Computed values

Q: What does HSE06 on r2SCAN geometries give for an O atom (bonded to 2 In and 2 Zn; 2.80 Å from the defect) at an O vacancy holding one H (charge +1; as H on metal; the missing O was bonded to 2 In and 1 Zn; nearest metals Zn at 2.1 Å, In at 2.1 Å, In at 2.1 Å, Ga at 3.0 Å and Zn at 3.5 Å) in amorphous InGaZnO4 (cooled at 3 K/ps) (remark: such values missed their lab check; a learned potential made the glass)?
A: The NQCC C_Q for ¹⁷O is -2.56 MHz.